DFT results

PBEsol, harmonic run on BaBeSi2Te6 (space group P1), element: Ba finished: single-axis r.m.s. vibration amplitude of barium at 298 K calculated with the PBEsol functional = 0.178 Å